Simulation summary

Q: What does r2SCAN give for trigonal LaTi4Pd2 in P-3m1?
A: The net moment is 0.0 μB per atom.

Q: What does r2SCAN+rVV10 give for Hg4Po3Te in P3121?
A: The net moment is 0.0 μB per atom.